| Formula | Symmetry | Case | Theory | Remark | Result |
|---|---|---|---|---|---|
| ZrO2:Si (Pca2₁, Si on 6.25% of cation sites) | - | single-domain (111) epitaxial film at -2% in-plane biaxial strain, single Zr30Si2O64 SQS, 1 ∥ long axis, 3 ∥ polarization defined relative to the fluorite phase | r²SCAN | not checked against measurements; the polar phase is strongly distorted | piezoelectric coefficient e33 -1.96 C/m²; piezoelectric coefficient e31 -0.98 C/m²; piezoelectric coefficient e32 -1.99 C/m²; piezoelectric coefficient e15 -0.12 C/m²; piezoelectric coefficient e24 1.22 C/m² |
| HCOOH adsorbate on the clean (110) face of rutile-structured SnO2 | - | molecularly adsorbed at 0.78 per nm² | r2SCAN+rVV10 | at best metastable, as a reacted form is lower in r2SCAN+rVV10 | shortest O(adsorbate)-Sn(surface) bond length 2.19 Å; maximum change in C–O bond length upon adsorption -0.038 Å; maximum change in C–H bond length upon adsorption 0.006 Å; maximum change in O–H bond length upon adsorption 0.004 Å |
| ZnGaInO4 | #10 | F at an interstitial site adjacent to F at an interstitial site, Ga/Zn row ordering, q = -2, O site with Ga–O = 1.90 Å (×2) and Zn–O = 1.99–2.34 Å (×2) | r²SCAN | such values missed their lab check, which had only other elements | Zn 2p XPS binding energy shift from the pristine host (initial-state approximation, one atom 3.8 Å away from the defect center) -0.72 eV |
| wurtzite GaN | - | nitrogen–gallium divacancy, charge -1, spin 1/2, about C1 symmetry, nucleus: Ga with 4 N at 1.92 to 1.96 Å, 1.92 Å from the atom with the most spin, the higher in isotropic coupling's size of 2 such | r2SCAN on HSE06 geometries | the isotropic part lacks core polarization; in a test radical the isotropic part was over 25% off the all-electron value | gallium-69 contact hyperfine constant -101 MHz; axial hyperfine coupling constant b of ⁶⁹Ga (with A∥ = a + 2b) 0.95 MHz |
| Y-doped polar orthorhombic Hf0.5Zr0.5O2 (Pca2₁) with Y on 6.25% of cation sites and charge-compensating vacancies on 1.56% of O sites | - | epitaxially strained to the (001) plane of the polar phase at -2% biaxial strain, in its own lowest-energy orientation, single Hf15Zr15Y2O63 SQS | r2SCAN+rVV10 | not checked against measurements | min(a_pc, b_pc, c_pc) 4.954 Å; pseudocubic lattice parameter b_pc, with a_pc ≤ b_pc ≤ c_pc 5.157 Å; longest cell edge in the pseudocubic setting 5.285 Å |
| OH-terminated amorphous HfO2 (6.7 OH nm⁻²) | - | reaction O-H* + SiMe2(nBu)(NMe2) → O-SiMe2(nBu)* + HNMe2 (SiMe2(nBu)(NMe2) = butyl(dimethylamino)dimethylsilane), 1.19 nm² supercell, gas pressure 10 Pa | transition-state theory on ωB97M-V//r2SCAN+rVV10 | r2SCAN+rVV10 missed its lab check on sticking probabilities; crowded by its periodic images; one patch of a glass that a learned potential made | E_a(from adsorbed state, 250 °C) in the Arrhenius rate law 1.29 eV; log k (base 10, k in s⁻¹) for the surface reaction from the adsorbed state at 250 °C -0.5 |
| 2H-MoSe2 | - | Si at an interstitial site | DD-RSH-CAM | a lower state may be missing; this method missed its lab check | transition level (+2/0) above E_v 0.40 eV; transition level (+2/0) below E_c 0.99 eV |
| monolayer WSe2 with an adsorbed Mo_5 cluster | - | unreacted with the surface | GGA-PBEsol | the same calculation in r2SCAN+rVV10 missed its lab check | energy of the heaped or upright form less the flat-lying form -1.77 eV |
| cubic diamond (C) | - | Li substitutional, minimum-energy configuration at every charge state | HSE | the spin is unsure | V_rel (q = +1, E_F = VBM) 5.5 Å³; relaxation volume at charge +1, Fermi level at the bottom of the conduction band 6.3 Å³; change in formation energy per unit tensile biaxial strain in the (001) plane for charge state +1 with the Fermi level at the valence band maximum -284 meV/%; strain derivative of the defect formation energy for uniaxial stress along [110] (tensile strain positive), charge state +1, E_F at the VBM, minimum over defect orientations -204 meV/%; max. dE_f/dε over orientations (uniaxial stress ∥ [110], tensile ε > 0, q = +1, E_F = E_VBM) -77 meV/% |
| a shorted capacitor of tetragonal (P4mm) PbTiO3 (001) between Pt(001) electrodes | - | 17 cation planes thick, ending in PbO, fcc Pt strained to fit the film, abrupt single-domain model, at the interface that the polarization points away from | r2SCAN+rVV10 | not checked against measurements | density of atomic contacts across the interface between film-side O and electrode-side Pt 6.6 per nm²; min. contact length (film O to electrode Pt) 1.98 Å; interatomic distance averaged over O(film)···Pt(electrode) contacts 1.98 Å; density of atomic contacts across the interface between film-side Pb and electrode-side Pt 6.6 per nm²; min. contact length (film Pb to electrode Pt) 2.75 Å; interatomic distance averaged over Pb(film)···Pt(electrode) contacts 2.75 Å |
| one Hf-for-Si substitution 3.0 Å deep in NiSi2(111) with Si termination | - | - | rev-vdW-DF2 | this method missed its lab check on pure metals | Hf_Si defect formation energy with chemical potentials from solid Hf and solid Si -0.28 eV; E_segr from a like site at 4.6 Å depth to this site (negative if exothermic) -0.31 eV |
| nitrogen substituting for oxygen in amorphous indium gallium zinc oxide (In:Ga:Zn = 1:4:1) | - | O site with initial bond lengths O–Ga 1.85, 1.90, 2.13 Å and O–Zn 2.20 Å, Fermi level at the CBM, chemical potentials from ½N2 and ½O2 | HSE06 (relaxed in HSE06) | a learned potential made the glass; not checked against measurements, and a related check on crystals missed; one site in one model | charged-state formation energy (q = 0) 4.72 eV; charged-state formation energy (q = -1) 3.57 eV |
| gas-phase dissociation Ti(SMe)4 → Ti(SMe)3 + SMe | - | - | ωB97M-V//ωB97X-D3(BJ) | not checked against measurements | bond dissociation energy D_0 2.75 eV |
| bare TiN(100) | - | bis(ethylcyclopentadienyl)ruthenium adsorbed on a full inhibitor layer of butyltrihydroxysilane (bound by Si(nBu)(OH)3 → SiC4H11O3* + ½ H2; 5.6 per nm²), 1.78 nm² cell | rev-vdW-DF2//r2SCAN+rVV10 | not checked against measurements; its electronic state is in doubt | molecular adsorption energy (negative if bound) -0.43 eV |
| gas-phase reaction Si(CH3)3(OCH3) + Si(O)(OSiH3)3 → Si(CH3)3(OCH2) + Si(OH)(OSiH3)3 | - | second reactant: a molecular model of a non-bridging oxygen, which is an Si-O radical; surface modeled: silica | ωB97X-D3(BJ) | - | length of the first reactant's carbon–hydrogen bond undergoing reaction 1.11 Å; C–H Mayer bond order in the first reactant (reacting bond) 0.97; Hirshfeld partial charge on C at the reaction center of the first reactant -0.03 e |
| clean (110)-oriented RuAl surface | - | surface Al atom (bonded to 6 Ru and 3 Al, and to O of the adsorbate; 0.1 Å above the adsorbate-free surface's top heavy atom) beside reacted MoOCl4 (split into Cl3MoO (on Al and Ru) and Cl (on Al and Ru)), surface coverage 1.00 nm⁻² | RPBE ΔSCF on r2SCAN+rVV10 geometries | its lab check passed, but had no case like this; other products may be lower | binding energy offset of the aluminum 2p3/2 photoemission peak from the substrate's own peak 0.55 eV |
| alpha-AlF3 | #167 | Sn replacing Al | r2SCAN with HSE06 band edges | this method missed its lab check on levels | 0–0 transition energy for hole capture starting from charge state 0 6.46 eV; lattice relaxation energy for hole capture by the 0 charge state 2.18 eV; mean energy of the phonons coupled to hole capture by a centre of charge 0 70 meV; lower-bound Huang-Rhys factor for capture of a hole by the defect with charge 0 31.1; classical energy barrier for hole capture by multiphonon emission at charge 0 2.10 eV; 300 K emission peak width (FWHM) for capture of a VBM hole by the 0 charge state 0.99 eV |
| gas-phase dissociation SnCl3(NHtBu) → SnCl2(NHtBu) + Cl | - | - | ωB97M-V//ωB97X-D3(BJ) | not checked against measurements | bond dissociation energy D_0 3.61 eV |
| α-cristobalite SiO2(101) surface with 2.4 OSi(CH3)3 and 2.4 OH groups per nm² | - | C atom (bonded to 3 H and In; one of 3 alike) of intact adsorbed InMe3, surface coverage 0.61 nm⁻² | HSE06 ΔSCF on r2SCAN+rVV10 geometries | its lab check passed, but had no case like this; one of several forms of this termination | C 1s binding energy (referenced to the vacuum level of the adsorbate-free surface, calibrated to one measured line) 287.92 eV |
| N vacancy close to the Si(111)/Si3N4 interface | - | distance to interface 2 = 2.2 Å, in a-Si3N4, Si coordination number 3 | TASK | one site in one model; one charge is only metastable; the same calculation in HSE06 missed its lab check | trap energy E_T − E_V for the 0/-1 transition, referenced to the Si valence band -0.63 eV |
| MoOCl4(a) → MoOCl3(a) + Cl(a) on the Mo(110) surface with a preadsorbed oxygen density of 10.7 atoms/nm² | - | surface cell area 1.12 nm² | rev-vdW-DF2 | this method missed its lab check on clean surfaces' barriers; the layer has a lower arrangement that the search missed; the barrier may be far too high, as the path may not begin at the reactant's lowest pose; the layer rearranges into a higher form than its reference, and a lower one may exist; a lower path, on which other bonds change too, may exist; the clean surface's value is doubtful | change in apparent activation energy relative to the clean surface, both measured from the gas phase 3.57 eV |
| anatase-phase TiO2 with 2 B substituted for Ti and 1 O atom removed in a cell of 16 formula units | - | lowest-energy configuration found, relaxed to zero stress, space group P-1, parent anatase axes with a ≤ b | LDA | not checked against measurements | unit cell parameter a 3.732 Å; cell length b 3.763 Å; unit cell parameter c 9.555 Å; V_f.u. 33.54 Å³; largest departure of a unit-cell angle from 90° 0.9 deg |
| TiTaN2 | I41/amd | Ru migration by the interstitial mechanism, an ordered alloy | r²SCAN | not checked against measurements | migration energy along [010] 0.92 eV; migration energy for three-dimensional diffusion 1.09 eV; E_sol of Ru at the highest saddle point (μ_Ru = E_bulk) 8.62 eV |
| reaction Rh(cod)(Cp)* → Rh(cyclo[CH2CH2CHCHCH2CHCHCH])(Cp)* + H* on Rh(111) precovered with 1.3 (Cp) per nm² | - | 1.57 nm² cell, cod: 1,5-cyclooctadiene | harmonic transition-state theory on rev-vdW-DF2 | this method missed its lab check on clean surfaces' barriers; any barrier to entering the layer is left out; may be too fast, as any rise to the separated fragments isn't counted | log10 of the reactive sticking probability at 300 °C, assuming no blocking by the layer -0.1 |